Calculated properties

Pd₃AgGa₂ [P4/mmm]
functional: r2SCAN
ΔEf: -0.5 eV per atom

Ag₃TeSe [R32]
functional: r2SCAN
ΔEf: -0.1 eV per atom

RbHgAsCl6 [P312]
functional: r²SCAN+rVV10
ΔEf: -1.1 eV per atom

C₉H₁₂N₂O₇S [P1̄]
functional: r²SCAN+rVV10
ΔEf: -0.6 eV per atom

BaLa2GeN4 [Cmcm]
functional: r2SCAN
ΔEf: -1.1 eV per atom

C₁₂H₁₄Cu₃N₁₆O₆ [P1̄]
functional: r²SCAN+rVV10
ΔEf: -0.1 eV per atom

Ba₂EuB₆O₁₂ [R3̄]
functional: r2SCAN
ΔEf: -2.9 eV per atom

LaCoGa [P21/c]
functional: r2SCAN
ΔEf: -0.4 eV per atom

V₉Ir [C2/m]
functional: r2SCAN
ΔEf: -0.2 eV per atom

G-phase Ti₆Co₁₆Si₇
functional: r2SCAN
ΔEf: -0.5 eV per atom

Gd₆Co₂Ga [Immm]
functional: r2SCAN
ΔEf: -0.2 eV per atom

Y3Pt5Si [Imma]
functional: r2SCAN
ΔEf: -1.3 eV per atom

La6BiSe5 [C2/m]
functional: r²SCAN+rVV10
ΔEf: -2.1 eV per atom

CsCu2MoBr8 [C2/m]
functional: r²SCAN+U+rVV10
ΔEf: -0.8 eV per atom

Cr₂MoF₈ [C2/m]
functional: r²SCAN+U
ΔEf: -2.8 eV per atom

TlFeOsO₆ [P312]
functional: r²SCAN+U
ΔEf: -1.2 eV per atom

CuTi₃S₆ [R3̄]
functional: r2SCAN
ΔEf: -1.4 eV per atom

Ba2PdCu3 [Fmmm]
functional: r2SCAN
ΔEf: -0.2 eV per atom

Ni₂Rh₉Cu [P4/mmm]
functional: r2SCAN
ΔEf: 0.0 eV per atom

La₁₂Fe₆Bi [Im3̄]
functional: r2SCAN
ΔEf: 0.0 eV per atom

BaMgCdAs₂ [P3m1]
functional: r²SCAN+rVV10
ΔEf: -1.0 eV per atom

ScPdGa [Pnma]
functional: r2SCAN
ΔEf: -0.9 eV per atom

Cm₂GeMoO₈ [I4̄]
functional: r2SCAN
ΔEf: -2.8 eV per atom

C5H5CuN3O5 [Pnma]
functional: r²SCAN+rVV10
ΔEf: -0.3 eV per atom